orthorhombic Ag3Ni3Sn2 in Pmm2, (010) biaxial strain, ε = +0.5% | PBEsol | D(E) averaged from about 0.2 eV below to about 0.2 eV above EF: 0.608 states/eV per atom | total energy per atom referenced to zero strain: 0.373 meV per atom | mean in-plane normal stress in the tension-positive convention: 0.796 GPa
La2PdPtSi4 in Amm2 | MACE-MPA-0 (machine-learned potential) | ΔHf: -0.79 eV atom⁻¹
hexagonal scandium monotelluride (ScTe) in P63/mmc, under uniaxial strain of +1% in the [0001] direction | AM05 (remark: doubtful: the average over energy may be far from the value at the Fermi level itself, and can even change the other way) | D(E) averaged from about 0.2 eV below to about 0.2 eV above EF: 0.578 states/eV per atom
theta-tantalum nitride in P-6m2, under uniaxial strain of +2.4% in the [1-100] direction | vdW-DF | D(E) averaged from about 0.2 eV below to about 0.2 eV above EF: 0.027 states/eV per atom | total energy per atom referenced to zero strain: 10.33 meV per atom | applied uniaxial stress (σ > 0 for tension): 12.28 GPa
Zn2PI in P3m1 | PBEsol | mean atomic volume: 25.1 A^3/atom
tetragonal AlCe2O6Ti in P4/mmm | PBEsol | ΔHf: -3.15 eV atom⁻¹
cubic AuPt in Fd-3m | rSCAN | calculated bandgap energy: 0.00 eV; vs measured: Au0.5Pt0.5 (alloy): band gap 0 eV (metallic, no gap)
Ba2ZrRuO6 in Fm-3m | WC | D(E) averaged from about 0.2 eV below to about 0.2 eV above EF: 0.270 states/eV per atom | spin polarization near the Fermi level: -94.91 % | largest single-site spin moment (m_max): 1.329 Bohr magnetons
orthorhombic GeO6Ti2 in C222 | r2SCAN (remark: doubtful) | me*: 1.54 mₑ
NbS2Se2W, free-standing 2D crystal, uniaxial strain of +1% parallel to the shortest primitive vector | PBE | D(E) averaged from about 0.2 eV below to about 0.2 eV above EF: 0.484 states/eV per atom
Ti2NbN3 in C2/m, +2.4% shear strain between [010] and [100] | LDA | D(E) averaged from about 0.4 eV below to about 0.4 eV above EF: 0.420 states/eV per atom | total energy per atom referenced to zero strain: 3.260 meV per atom | shearing stress: 4.652 GPa
orthorhombic Al4O9V2 in Pbam | r2SCAN | net magnetization: 0.00 μB per atom
Ag2Ni3Sn2 in Cm, -3% biaxial strain in the (010) plane | MACE-MPA-0 (machine-learned potential) | mean atomic volume: 16.8 A^3/atom
Al3NPAs in P3m1 | PBEsol | elastic constant C44: 38.13 GPa | Poisson's ratio (Hill): 0.318 | Vickers hardness (empirical model): 5.890 GPa | longitudinal acoustic velocity (polycrystalline average): 6.784 km s⁻¹ | speed of sound (shear waves, polycrystal): 3.508 km s⁻¹ | θD from elastic constants: 450.0 K
rock-salt CdS in Fm-3m, started as Pmmn | PET-OMAD-S+D3(BJ) (machine-learned potential) | relative energy vs. the sphalerite-type polymorph: 19.46 meV per atom
ScCu2InO4 in P-3m1 | r2SCAN | me*: 0.52 mₑ